First-principles data

[r2SCAN with semicore states] Ga-Zn-O in the amorphous phase (Ga:Zn at. ratio 1:1), Zn atom (bonded to 4 O at 1.93 to 2.09 Å), defect-free, quenched sample 5 (remark: such values missed their lab check; a learned potential made the glass): quadrupole coupling C_Q of ⁶⁷Zn = 21.9 MHz
[r2SCAN with semicore states] Ga-Zn-O in the amorphous phase (Ga:Zn at. ratio 1:5), Zn atom (bonded to 5 O at 1.93 to 2.49 Å), defect-free, quenched sample 7 (remark: such values missed their lab check; a learned potential made the glass): quadrupole coupling C_Q of ⁶⁷Zn = -29.8 MHz